Co1 Hf1 Si1 in F4̄3m by WC -> density of states within about 0.2 eV of the Fermi level 1.464 states/eV per atom, mean Fermi velocity 1.724 10⁵ m/s, spin polarisation near the Fermi level -23.55 %, largest spin moment on one atom 0.398 μB